Simulation summary

| formula | space group | system | method | remark | result |
|---|---|---|---|---|---|
| YF3 | P-3c1 | (10-11) surface plane, terminated by 2 F over F | r²SCAN | - | height of occupied surface states above the valence-band maximum (VBM) 1.48 eV; E_CBM − ESS (lowest unoccupied surface state) 0.21 eV; directionally averaged tensile surface stress 1.3 N/m |
| BaCoF5 | P212121 | (110) surface plane, terminated by a half layer of F over F, F, 2 F and BaCoF2 | r2SCAN+U | - | height of occupied surface states above the valence-band maximum (VBM) 0.39 eV; E_CBM − ESS (lowest unoccupied surface state) 0.17 eV; directionally averaged tensile surface stress 0.3 N/m |
| MgGeF6 | R-3 | (01-12) surface plane, terminated by F over 2 F | r²SCAN | - | height of occupied surface states above the valence-band maximum (VBM) 0.81 eV; directionally averaged tensile surface stress 0.3 N/m |
| C16H6O8Zn2 | C2/c | (10-1) surface plane, terminated by O over CO and H | r2SCAN+rVV10 | - | height of occupied surface states above the valence-band maximum (VBM) 1.55 eV; directionally averaged tensile surface stress 0.3 N/m |
| BaSeO4 | Pnma | (100) surface, ending in O over Ba | r²SCAN | - | height of occupied surface states above the valence-band maximum (VBM) 0.27 eV; directionally averaged tensile surface stress 0.2 N/m |
| Ag2SeO4 | Fddd | (111) surface plane, terminated by Ag over O | r²SCAN | - | height of occupied surface states above the valence-band maximum (VBM) 0.16 eV; directionally averaged tensile surface stress 0.5 N/m |
| Ca(N3)2 | Fddd | (011) surface plane, terminated by N over N, N and Ca | r²SCAN | - | height of occupied surface states above the valence-band maximum (VBM) 0.18 eV; directionally averaged tensile surface stress 0.8 N/m |
| Rb2AgCl3 | Pnma | (100) surface plane, terminated by Rb over Cl | r2SCAN+rVV10 | - | height of occupied surface states above the valence-band maximum (VBM) 0.37 eV; directionally averaged tensile surface stress 0.0 N/m |
| Ge-III | - | (001) surface plane, terminated by a half layer of Ge over Ge, Ge, Ge and Ge | r²SCAN | - | height of occupied surface states above the valence-band maximum (VBM) 0.14 eV; directionally averaged tensile surface stress 0.2 N/m |
| In2TeSe4 | I4/m | (101) surface plane, terminated by Se over In | r2SCAN+rVV10 | - | height of occupied surface states above the valence-band maximum (VBM) 0.13 eV; directionally averaged tensile surface stress -0.3 N/m |
| K3NbS4 | Pnma | (011) surface plane, terminated by S over S | r2SCAN+rVV10 | - | height of occupied surface states above the valence-band maximum (VBM) 0.28 eV; directionally averaged tensile surface stress 0.2 N/m |
| CsErSiS4 | P212121 | (010) surface, ending in half a plane of S over S | r2SCAN+rVV10 | 4f levels left out | height of occupied surface states above the valence-band maximum (VBM) 0.52 eV; directionally averaged tensile surface stress 0.0 N/m |
| BaS3 | P-421m | (001) surface plane, terminated by 2 S over S | r2SCAN+rVV10 | - | height of occupied surface states above the valence-band maximum (VBM) 0.40 eV; directionally averaged tensile surface stress 0.4 N/m |
| scheelite SrWO4 | I41/a | (112) surface plane, terminated by O over O | r²SCAN | - | height of occupied surface states above the valence-band maximum (VBM) 0.34 eV; directionally averaged tensile surface stress 0.4 N/m |
| SnO2 | Pbcn | (001) surface, ending in O over Sn, O, O, Sn, O, O and Sn | r²SCAN | - | height of occupied surface states above the valence-band maximum (VBM) 0.62 eV; directionally averaged tensile surface stress 2.6 N/m |
| ZnTaO3 | P-1 | (001) surface, ending in O over TaO | r²SCAN | - | height of occupied surface states above the valence-band maximum (VBM) 0.49 eV; directionally averaged tensile surface stress 3.8 N/m |
| Ca2HfO4 | Pbam | (111) surface plane, terminated by 2 O over CaO | r²SCAN | - | height of occupied surface states above the valence-band maximum (VBM) 0.30 eV; E_CBM − ESS (lowest unoccupied surface state) 0.55 eV; directionally averaged tensile surface stress 0.1 N/m |
| chalcopyrite-type ZnSiP2 | - | (001) surface plane, terminated by a half layer of P over ZnSi | r²SCAN | - | height of occupied surface states above the valence-band maximum (VBM) 0.22 eV; E_CBM − ESS (lowest unoccupied surface state) 0.55 eV; directionally averaged tensile surface stress 1.3 N/m |
| SrGe4O9 | P321 | (10-10) surface, ending in GeO (out of GeO2) over O (out of GeO2) and O | r²SCAN | - | height of occupied surface states above the valence-band maximum (VBM) 1.14 eV; directionally averaged tensile surface stress 1.3 N/m |
| Rb2CoF4 | I4/mmm | (114) surface, ending in RbF over half a plane of F and Co | r2SCAN+U | - | height of occupied surface states above the valence-band maximum (VBM) 0.10 eV; directionally averaged tensile surface stress 0.1 N/m |
| double perovskite Ca2CoTeO6 | - | (11-2) surface plane, terminated by 0.5 O (out of 2 O) over a half layer of CoTe, 1.5 O (out of 2 O) and O | r2SCAN+U | - | height of occupied surface states above the valence-band maximum (VBM) 0.45 eV; E_CBM − ESS (lowest unoccupied surface state) 1.34 eV; directionally averaged tensile surface stress 0.9 N/m |
| MgSO4 | Pnma | (100) surface, ending in O over S and 3 O | r²SCAN | - | height of occupied surface states above the valence-band maximum (VBM) 1.47 eV; E_CBM − ESS (lowest unoccupied surface state) 0.39 eV; directionally averaged tensile surface stress 0.3 N/m |
| HfSi2O6 | C2/c | (11-1) surface plane, terminated by O over Si | r²SCAN | - | height of occupied surface states above the valence-band maximum (VBM) 0.70 eV; E_CBM − ESS (lowest unoccupied surface state) 0.34 eV; directionally averaged tensile surface stress -0.4 N/m |
| ordered In0.5Ga0.5N | Pmc21 | (010) surface plane, terminated by N over Ga | r²SCAN | - | height of occupied surface states above the valence-band maximum (VBM) 0.37 eV; directionally averaged tensile surface stress -1.9 N/m |